Simulation summary

## Al₂C₃Th₂ in Pnnm, no. 58, (010) surface, 11.5 Å thick film
HSE results
calculated band gap: 0.0 eV

## Au₂Mg₄Pd, film with its surfaces parallel to the (0001) planes, around 15 Å in thickness, indices relative to the ordered structure's axes, outermost Mg exchanged for Al
HSE results
calculated band gap: 0.0 eV

## YZrBi in P4/nmm
N12 results
calculated band gap: 0.0 eV

## Ag2InSbSe4 in Aem2
evGW0@r2SCAN results
calculated band gap: 1.9 eV

## C₆Nb₂Ta₃V in C2/m, no. 12
r²SCAN results
calculated band gap: 0.0 eV

## In₃Ru, film with its surfaces parallel to the (100) planes, roughly 10 Å in thickness, outermost In sites occupied by Ga
HISS results
calculated band gap: 0.0 eV

## Ag₂Cu₇ in I4/mmm, no. 139, (110) surface, 7.7 Å thick film
r²SCAN results
calculated band gap: 0.0 eV

## Ni₄Si₄Ti₃ in Immm, no. 71
HSE results
calculated band gap: 0.0 eV

## CTiV in I4₁md, no. 109
HSE results
calculated band gap: 0.0 eV

## RuSc₂Sn in P4/mmm, no. 123, (110) surface, 9.1 Å thick film
r²SCAN results
calculated band gap: 0.0 eV

## Pt₅Ru₃ in P4/mmm, no. 123, (110) surface, 5.8 Å thick film
DFT-LDA results
calculated band gap: 0.0 eV

## BaGa₂O₄ in P6₃22, no. 182
M08-SO results
calculated band gap: 7.0 eV

## MnNi₃Te₄ in P4̄3m, no. 215
PBEsol+DMFT results
remark: not the ground state
calculated band gap: 0.0 eV

## Fe₂Si in P3̄m1, no. 164
r²SCAN results
remark: doubtful
calculated band gap: 0.0 eV

## B₄Nb₃ in Immm, no. 71
HSE03+SOC results
calculated band gap: 0.0 eV
experiment: band gap 0 eV (metallic, no gap)

## AsTe2 in P-3m1, (11-20) surface, 14.5 Å film
HSE results
calculated band gap: 0.0 eV

## Zr2Ge in I4/mmm, (100) surface, 3.9 Å film
r²SCAN results
calculated band gap: 0.0 eV

## AlGaPSb in Cm, no. 8, (010) surface, 10.2 Å thick film
HISS results
calculated band gap: 1.6 eV

## Au5Cu6Zn in Immm, (001) surface, 11.8 Å film
r²SCAN results
calculated band gap: 0.0 eV

## CuRh₈ in I4/mmm, no. 139, (110) surface, 5.6 Å thick film
HSE results
calculated band gap: 0.0 eV

## RhNiSi4 in C2/m
r²SCAN results
calculated band gap: 0.0 eV

## CrW₃ in Fm3̄m, no. 225
r2SCAN+rVV10 results
calculated band gap: 0.0 eV

## MoPt₅ in P6̄2m, no. 189, (101̄0) surface, 16.6 Å thick film
r²SCAN results
calculated band gap: 0.0 eV

## AuRu₄Sc₅ in P4/mmm, no. 123, (110) surface, 4.5 Å thick film
HSE results
calculated band gap: 0.0 eV